Simulation summary

r2SCAN+rVV10 gives tetragonal Zr2CN in No. 123 a formation energy of -1.6 eV/atom. r2SCAN meta-GGA gives tetragonal CaRhSi2P in No. 107 a formation energy of -0.8 eV/atom. r2SCAN meta-GGA predicts that Sr2Ca2SnS5 in C2/m has a formation energy of -2.0 eV/atom. r2SCAN+rVV10 predicts that rhombohedral Hg2AuSbF6 in No. 146 has a formation energy of -1.8 eV/atom. r2SCAN+rVV10 gives Mg3ZrN in P3m1 a formation energy of -0.7 eV/atom. r2SCAN meta-GGA gives orthorhombic Mo3Tc in No. 63 a formation energy of 0.0 eV/atom. rev-vdW-DF2 gives KNa2Mg2H7 in I4/mmm a formation energy of -0.3 eV/atom. r2SCAN meta-GGA gives rhombohedral Sc3CS2 in No. 166 a formation energy of -1.7 eV/atom. GGA-PBEsol gives hexagonal La5Pb3C in No. 193 a formation energy of -0.5 eV/atom. rev-vdW-DF2 gives Li2MgF4 in Cmmm a formation energy of -3.3 eV/atom. r2SCAN meta-GGA gives trigonal Mg3In3N2 in No. 164 a formation energy of -0.4 eV/atom. r2SCAN+rVV10 gives cubic cesium hexachloroselenate (Cs2SeCl6) in No. 225 a formation energy of -1.5 eV/atom. HSE06 hybrid DFT predicts that orthorhombic sodium aurate (NaAuO2) in No. 53 has a formation energy of -0.6 eV/atom. r2SCAN+rVV10 gives Hg2Zn2(SO4)3 in R-3c a formation energy of -1.3 eV/atom. r2SCAN+rVV10 predicts that hexagonal Ba3BiN in No. 194 has a formation energy of -1.1 eV/atom. r2SCAN+rVV10 gives tetragonal ThBe2Si2 in No. 139 a formation energy of -0.3 eV/atom.